Simulation summary

An isolated sheet of MoSeTe (two layers, parallel, Te over a hollow) was studied in HSE06 hybrid DFT, where its calculated direct band gap equals 1.243 eV.